Crystal & Symmetry & Case & Method & Mean electron effective mass [electron masses] \\
\hline
CClN & Imm2 & - & r2SCAN+D3(BJ) & 1.11 \\
chalcopyrite CdSiAs2 & I-42d & -1% uniaxial strain along [001] & PBEsol & 0.05 \\
Li2O & Pnma & +3% biaxial strain in the (100) plane, other dimensions held & AM05 & 0.73 \\
Li12As2BiP & Imm2 & -3.6% uniaxial strain along [010], other dimensions held & r2SCAN+D4 & 0.29 \\